Calculated properties

1. cryolite-type TiNa3F6: r2SCAN+U (remark: the magnetic order is undecided) magnetic moment 0.10 μB/atom
2. AgKO2 (space group C2/m): hybrid DFT (HSE06) theoretical band gap 2.45 eV
3. FeLuGd2O6 (space group Cmc2_1): DFT (r2SCAN) theoretical band gap 2.55 eV
4. Mn2CuLi3S4 (space group P-42m): DFT-PBE volume 18.2 Å³/atom